DFT results

r2SCAN+rVV10 predicts that trigonal YSb₄Te₇ (space group P-3m1) has a states at the Fermi level per eV per atom of its element (Y 4d) of 0.68, a states at the Fermi level per eV per atom of its element (Sb 5s) of 0.012, a states at the Fermi level per eV per atom of its element (Sb 5p) of 0.55, a states at the Fermi level per eV per atom of its element (Te 5s) of 0.035 and a states at the Fermi level per eV per atom of its element (Te 5p) of 0.13. r2SCAN+SOC gives Zr4MnPd (space group P4/mcc) a magnetic anisotropy constant of -0.40 MJ/m³ and a magnetic anisotropy energy of -0.30 meV per magnetic atom. r2SCAN gives tetragonal Sr₂Ir₃AgSb₄ (space group P-4m2) a resistivity times mean free path along worst axis of 43.1 ×10⁻¹⁶ Ω m². HSE06 gives orthorhombic NaSb₃O₄Cl₂ (space group Amm2) a calculated least direct gap of 3.47 eV, a calculated band gap with spin-orbit coupling of 2.77 eV and a calculated least direct gap with spin-orbit coupling of 3.43 eV. r2SCAN gives orthorhombic Pd₄Au₃In₄ (space group Immm) an electrons per atom (filled shells, Pd 4d) of 9.4, a band centre from the Fermi level (filled shells, Pd 4d) of -2.84 eV, an electrons per atom (filled shells, Au 5d) of 9.6, a band centre from the Fermi level (filled shells, Au 5d) of -4.80 eV, an electrons per atom (filled shells, In 5s) of 1.2 and a band centre from the Fermi level (filled shells, In 5s) of -6.02 eV. r2SCAN gives ErCu₃O₂(SeO₃)₂Cl francisite an electron mass (along c) of 3.2 m_e, an electron mass (along a) of 3.4 m_e and an electron mass (along b) of 4.5 m_e. r2SCAN+U+rVV10 gives triclinic Na₂InVCl₆ (space group P1) an energy above hull of 110 meV/atom and a density of 2.79 g/cm³. r2SCAN predicts that eta-Ti₄Ni₂O has a states at the Fermi level per eV per atom of its element (Ti 3d) of 0.80, a states at the Fermi level per eV per atom of its element (Ni 3d) of 0.49 and a states at the Fermi level per eV per atom of its element (O 2p) of 0.037. r2SCAN+rVV10 gives rhombohedral RbKAuI (space group R3m) a nearest neighbours (K–Au) of 3.37 Å, a nearest neighbours (K–I) of 3.46 Å and a nearest neighbours (Rb–Au) of 3.48 Å. r2SCAN+rVV10 gives Cs2RbTl2Br7 (space group I4/mmm) a permittivity at 633 nm (ε1) of 3.5 and a permittivity at 633 nm (ε2) of 0.60. HSE06 predicts that orthorhombic potassium manganese trifluoride (KMnF₃) (space group Pnma) has a calculated band gap of 5.22 eV. HSE06 gives Ba2ScAlS5 (space group Cmc21) a calculated band gap of 2.90 eV. r2SCAN predicts that YSc2S (space group R3m) has a plasma frequency of 1.86 eV, a rms Fermi velocity of 2.76 ×10⁵ m/s, a resistivity times mean free path of 40.7 ×10⁻¹⁶ Ω m², a lowest plasma frequency of 1.61 eV, a highest plasma frequency of 1.97 eV and a resistivity times mean free path along best axis of 35.9 ×10⁻¹⁶ Ω m². r2SCAN+rVV10 predicts that monoclinic Ba₂SrLaSe₄ (space group P2/m) has an elastic constant (C46) of 16.4 GPa. r2SCAN+SOC gives monoclinic Pb₈O₅(PO₄)₂ (space group C2/m) a valence spin splitting of 0.00 meV, a valence spin splitting coefficient α of 0.00 eV Å, a conduction spin splitting of 0.00 meV and a conduction spin splitting coefficient α of 0.00 eV Å. HSE06 predicts that strontium dicarbide-II (space group C2/c) has a calculated least direct gap of 3.82 eV and a calculated band gap with spin-orbit coupling of 3.48 eV.